Task: estimate the DFT (r2SCAN) result for a Ga atom (bonded to 4 O at 1.81 to 1.88 Å) (the higher in coupling of 2 such) in amorphous InGaZnO4 (cooled at 3 K/ps) (defect-free, quenched sample 5) (remark: such values missed their lab check; a learned potential made the glass).
Answer: quadrupole coupling C_Q of ⁷¹Ga 18.6 MHz and field-gradient asymmetry η 0.23